DFT results

DFT (PBE) gives hcp rhenium(11-20) [P63/mmc] (8.3 Å film) a work function Φ of 4.4 eV. When the (11-20) surface of Re (P63/mmc) is measured, the work function is 5.08 eV (single crystal, (11-20) face, clean surface, field emission).
DFT (r2SCAN) gives a (001)-oriented film of Al2 Co1 (about 8 Å thick, with Ga for the outermost Al) an electronic density of states near the Fermi level (within about 0.2 eV) of 0.293 states/eV per atom, a spin polarization around the Fermi energy of 43.60 % and a largest atomic spin magnetic moment of 1.216 Bohr magnetons.